DFT results

| Crystal | Case | Theory | Remark | Barrier height measured from the adsorbed state [eV] |
|---|---|---|---|---|
| bare TiN(100) | reaction RuCpEt(CO)2 → Ru(C5H5)(CO)2* + Et* (RuCpEt(CO)2 = dicarbonyl(cyclopentadienyl)(ethyl)ruthenium) at a full inhibitor layer of butanethiol (bound by BuSH → C4H9S* + ½ H2; 5.6 per nm²), 1.78 nm² cell | optB88-vdW//r2SCAN+rVV10 | not checked against measurements; from a constrained structure, not a true saddle; its electronic state is in doubt; the reference layer relaxed to a lower form | 5.68 |